Calculated properties

At the r2SCAN+U level, Mn2PaNbO8 in P1 shows an electron effective mass at 21° from the normal to the ac plane of 1.7 m₀, an electron m* at 15° relative to the c axis of 5.4 m₀ and an electron effective mass along a direction 20° from [100] of 11 m₀.
According to r2SCAN+U, HgCrF6 in P-1 has an electron effective mass m* along a direction tilted 9° from the reciprocal axis a* of 13 m₀ and an electron effective mass along a direction 6° from [01−1] of 19 m₀.
At the r2SCAN+U+rVV10 level, CrH2Br6 in C2/c shows an electron effective mass along a direction 5° from [100] of 11 m₀.
According to DFT (r2SCAN), Ca5NbN4F2 in Amm2 has a me* along c of 0.88 m₀, an electron effective mass along a of 0.94 m₀ and an electron effective mass me* along the b direction of 1.4 m₀.
According to DFT (r2SCAN), Mg2MnTcN4 in P2 has an electron effective mass me* along the b direction of 0.94 m₀, an electron effective mass perpendicular to the bc plane of 1.0 m₀ and a me* along c of 5.4 m₀.
At the r2SCAN+U level, MnOF2 in P2_1/c shows an electron effective mass along a of 1.7 m₀ and an electron effective mass me* along the b direction of 11 m₀.
According to r2SCAN+U, MgCo3FeO8 in C2/m has an electron effective mass me* along the b direction of 3.3 m₀ and an electron effective mass along a direction 18° from [101] of 37 m₀.
According to DFT (r2SCAN), Ba5NbN4F2 in Amm2 has an electron effective mass me* along the b direction of 0.78 m₀, a me* along c of 1.1 m₀ and an electron effective mass along a of 1.4 m₀.
At the r2SCAN+U level, Ba2CoSbO6 in C2/m shows an electron effective mass me* along the b direction of 11 m₀.
According to r2SCAN+U+rVV10, K2NiI2Br2 in Fmmm has an electron effective mass along a of 33 m₀.
According to r2SCAN+U, MnCr3P6Te2O24 in P1 has an effective electron mass m*e (∥ [10−1]) of 5.9 m₀.
According to DFT (r2SCAN), Li4SnOsO6 in C2 has an electron effective mass me* along the b direction of 5.7 m₀, an effective electron mass m*e (∥ [101]) of 7.3 m₀ and an electron effective mass along a direction 2° from [10−1] of 13 m₀.
According to DFT (r2SCAN), CsPoF6 in R-3m has an electron effective mass in the ab plane of 5.0 m₀.
According to r2SCAN+rVV10, Tl2OsCl6 in C2/m has an electron effective mass me* along the b direction of 2.2 m₀ and a me* along c of 3.0 m₀.
According to r2SCAN+U, Li3Co2Fe2O8 in P-1 has an electron effective mass at 19° from the normal to the ac plane of 9.0 m₀ and an electron effective mass along a direction 3° from [10−1] of 19 m₀.
At the r2SCAN+U level, CuFe2F8·2H2O in C2/c shows an electron effective mass along a of 7.5 m₀ and an electron effective mass me* along the b direction of 32 m₀.